Computed values

BiLiRb<sub>2</sub> (space group Cmcm), (001) in-plane biaxial strain of -1% by vdW-DF-C09 (remark: without LO-TO splitting) => highest-frequency Γ mode without LO–TO splitting 434 cm⁻¹
Rh<sub>2</sub>TiHf<sub>3</sub> (space group P4mm) by LDA+SOC => near-Fermi-level density of states (DOS, window half-width ≈ 0.2 eV) 0.725 states/eV per atom
W<sub>2</sub>PbSnS<sub>8</sub> (space group P1) by r²SCAN+rVV10 => near-Fermi-level density of states (DOS, window half-width ≈ 0.4 eV) 0.359 states/eV per atom, Hill-averaged shear modulus G<sub>H</sub> 14.68 GPa, Young's modulus (Voigt–Reuss–Hill average) 37.82 GPa, maximum phonon frequency at Γ (simulation cell) 388.9 cm⁻¹, enthalpy of mixing ΔH<sub>mix</sub> from the Cm end members SnWS<sub>4</sub> and PbWS<sub>4</sub> 12.47 meV/atom, Hill-averaged Poisson ratio 0.288
In<sub>3</sub>AuBa<sub>2</sub> (space group Cm), at 2 GPa by r2SCAN (remark: doubtful: two programs disagree under PBEsol) => cell length c 8.248 Å, longest Au bond length in the first coordination shell 3.787 Å
Ga<sub>2</sub>InN<sub>2</sub>As (space group Cm) by PET-OMat-S (machine-learned potential) => maximum phonon frequency at Γ (simulation cell) 560.1 cm⁻¹, enthalpy of mixing ΔH<sub>mix</sub> from the Imm2 end members In<sub>3</sub>N<sub>2</sub>As and Ga<sub>3</sub>N<sub>2</sub>As 1.886 meV/atom
Sn<sub>2</sub>GeS<sub>5</sub>Se (space group P3m1) by r²SCAN+rVV10 (remark: doubtful: the gap is so narrow that the bands may be inverted) => electron band mass 0.51 m0
Al<sub>3</sub>GaSbAs<sub>3</sub> (space group R3m) by SevenNet-l3i5 (machine-learned potential) => enthalpy of formation -0.38 eV/atom
TaZrScO<sub>6</sub> (space group P4<sub>2</sub>nm) by HSE06 => calculated direct band gap 5.077 eV
AlInPd<sub>2</sub> (space group P6<sub>3</sub>/mmc) by PBEsol (remark: without LO-TO splitting) => highest-frequency Γ mode without LO–TO splitting 307 cm⁻¹
Cu<sub>2</sub>Co<sub>3</sub>W (space group P4/mmm) by r2SCAN (remark: doubtful: it relaxed to a cell whose proportions differ from the given one's by over 8%) => near-Fermi-level density of states (DOS, window half-width ≈ 0.4 eV) 0.657 states/eV per atom, degree of spin polarisation around E<sub>F</sub> -33.35 %, maximum phonon frequency at Γ (simulation cell) 270.6 cm⁻¹, largest on-site spin moment 2.014 μ_B
LuBaF<sub>5</sub> (space group P4/mmm) by r2SCAN => calculated direct band gap 7.338 eV
Cd<sub>2</sub>LiNaI<sub>6</sub> (space group Cm) by PBEsol => V/N 36.7 Å³ per atom